Simulation summary

Compound  Symmetry  Theory  Remark  Calculated energy band gap [eV]
VSi23O48  C2  HSE06  -  3.01
holmium rhodium arsenide (HoRh3As2)  C2/m  r²SCAN  4f levels left out  0.00
GeSiO4  Cmcm  HSE06  -  4.49
BaAg2MnAs2O8  P-3  r2SCAN+rVV10  -  1.21